First-principles data

monoclinic FeAgRbBr5 (No. 15) by r²SCAN+U+rVV10 => calculated band gap 0.95 eV
Rb3ZnBr5 (Pnma) by r²SCAN+rVV10 => field gradient Vzz (Zn) 1.16 ×10²¹ V/m², field gradient's asymmetry (Zn) 0.75, quadrupole coupling size (Zn) 3.43 MHz, highest NQR line (Zn) 0.946 MHz
trigonal UCaKBr6 (No. 163) by r²SCAN+U shifted to the HSE06 gap => onset of direct absorption at 1 per μm 3.27 eV, calculated onset above band gap 0.01 eV, onset of direct absorption at 10 per μm 3.57 eV, direct absorption at 589 nm 0.00 per μm, efficiency of an ideal solar cell 0.5 μm thick by direct absorption 2.2 %
orthorhombic CuLaBaSe3 (No. 62) by r²SCAN+rVV10 => distance to the next valence band 0.00 eV
Li2UBr6 (C2/m) by r²SCAN+U => sizes of spin moments (with spin-orbit coupling, U) 1.85 μB, net spin moment (with spin-orbit coupling) 1.90 μB per formula unit
trigonal W2TeSe3 (No. 156) by r²SCAN+rVV10 => distance to the next valence band 0.37 eV
filled beta-manganese Co2Mo3N by r²SCAN => log moment slope with log volume 1.66, hydrostatic bulk modulus 276 GPa
cubic U3PbRb4O12 (No. 229) by r²SCAN => formation energy -2.81 eV/atom
rhombohedral Ga2BaSb2 (No. 166) by r²SCAN+rVV10 => calculated band gap with spin-orbit coupling 0.05 eV; vs measured: Ga2BaSb2 (orthorhombic, Pnma): band gap 0.35 eV (approximate)
orthorhombic IrRh4Fe (No. 47) by r²SCAN => bulk modulus 266 GPa
rhombohedral ScMg2BiO6 (No. 146) by r²SCAN => elastic constant (C11) 277 GPa, elastic constant (C12) 111 GPa, elastic constant (C13) 90.6 GPa, elastic constant (C33) 243 GPa, elastic constant (C44) 89.2 GPa, elastic constant (C14) 2.8 GPa
monoclinic MoAmO5 (No. 14) by r²SCAN => formation energy -2.46 eV/atom
tetragonal InMg2Cs2Cl7 (No. 139) by HSE06 => calculated least direct gap 5.23 eV, calculated band gap with spin-orbit coupling 5.05 eV
monoclinic Ag2SrGeSe2S2 (No. 5) by r²SCAN => band centre from the valence band top (filled shells, Se 4p) -3.63 eV, electrons per atom (filled shells, S 3p) 4.9, band centre from the valence band top (filled shells, S 3p) -3.88 eV
triclinic ReTe2Cl12 (No. 2) by r²SCAN+rVV10 => sizes of spin moments (with spin-orbit coupling, Re) 1.71 μB
Sc4CoAl3 (P4/mmm) by r²SCAN => colour CIELAB (L*) 79, colour CIELAB (a*) -2, colour CIELAB (b*) 2, colour CIELAB (C*) 3